subsurface interstitial N under the Co/Si-terminated CoSi(100) surface, the most weakly bound atom of an adsorbed layer of 5.1 N atoms/nm² (4 per cell), with the others left on the surface, most stable site 2.15 to 4.3 Å deep by BEEF-vdW on rescaled rev-vdW-DF2 geometries (remark: the same calculation in rev-vdW-DF2 missed its lab check on pure metals; reference state: metastable, as a structure with two adatoms bonded lies lower) => energy relative to adsorbed N 2.17 eV
interstitial N in the subsurface of Ni/Si-terminated NiSi(010), with b < a < c, 5.2 N/nm² adsorbed layer (3 per cell), its most weakly bound atom at the lowest-energy site 2.15–4.3 Å deep, the rest of the layer staying on the surface by rev-vdW-DF2 (remark: this method missed its lab check on pure metals) => energy relative to adsorbed N 2.52 eV